DFT results

According to DFT-PBEsol, PbAl2HfO6 (space group Imm2) (remark: doubtful: it includes the strain energy of another functional's geometry) has a heat of formation of -2.64 eV atom⁻¹.
According to DFT-r2SCAN, trigonal PbCdTe2 (space group P3m1) has a calculated band gap of 0.95 eV.
At the rVV10 level, PbCdS2 (space group P4/mmm) shows a ρ of 6.534 g/cm3, a mean NN distance of 2.898 angstrom, a unit-cell edge length a of 4.102 angstrom, a cell parameter along the c axis of 5.796 angstrom and a ⟨d⟩ from the Pb site to its 6 NNs of 2.900 angstrom.
According to PET-MAD-S 1.6+D3(BJ) (machine-learned potential), wurtzite ZnSe (space group P63mc) has a lowest optical-branch frequency at the BZ center (negative for an imaginary mode) of 53.45 cm^-1.
According to DFT-r2SCAN, triclinic NiFe2MnO6 (space group P-1) has a calculated gap between occupied and unoccupied bands at the sampled k-points (may overestimate the band gap, reported as 0 below 0.1 eV) of 0.29 eV.
At the PBE0 level, orthorhombic ordered Si0.5Ge0.25Sn0.25 (space group Pmm2) (under biaxial strain of +1% in the (001) plane) (remark: doubtful: the step to a band edge, which was taken from another method's bands, may not hold here) shows a calculated direct gap E_g,dir of 1.540 eV.
According to PET-OMat-S (machine-learned potential), rhombohedral ScGe3B3 (space group R3m) has a heat of formation of 0.37 eV atom⁻¹.
According to DFT (LDA), hexagonal SnCu3 (space group P6_3/mmc) (under biaxial strain of -1% in the (0001) plane) has a (0001) out-of-plane strain of 0.976 %.
At the DFT (LDA) level, hexagonal ordered Ta0.5Nb0.5N (space group P-6) (+3% axial strain in the [0001] direction) shows a mean density of states in a window of roughly ±0.4 eV centred on E_F of 0.140 states/eV per atom.
According to DFT-PBEsol, monoclinic Zn5Mg2O7 (space group Cm) (under biaxial strain of -1.2% in the (001) plane) has a calculated direct gap E_g,dir of 1.239 eV.
At the DFT-PBE level, cubic ordered Si0.125Ge0.875 (space group P-43m) (under biaxial strain of -1.5% in the (001) plane) (remark: doubtful: the gap is so narrow that the bands may be crossed or inverted) shows a calculated direct gap E_g,dir of 0.134 eV.
At the DFT-PBE level, rhombohedral AlLiO2 (space group R3m) (pressure: 4.5 GPa) shows a conduction-band effective mass of 0.49 mₑ.
At the DFT-PBE level, hexagonal Al3Ta3C5 (space group P6_3/mmc) shows a mean density of states in a window of roughly ±0.4 eV centred on E_F of 0.257 states/eV per atom.
At the WC level, monoclinic HfSi3O8 (space group C2) shows a conduction-band effective mass of 0.71 mₑ.
According to DFT-PBEsol, MnRh2O4 (space group Fd-3m) (-2.4% biaxial strain in the (001) plane) has a cell volume per atom of 10.9 Å^3/atom.
At the GW (G₀W₀@PBE) level, B2 RbI (+2% biaxial (001) strain at constant perpendicular cell length) shows a calculated band gap of 5.41 eV. Experiment gives unstrained RbI (NaCl structure, Fm-3m) a band gap of 6.15 eV.